Calculated properties

Cu6ZrWS8 [F-43m] by HSE06 hybrid DFT → theoretical band gap including spin-orbit coupling 2.13 eV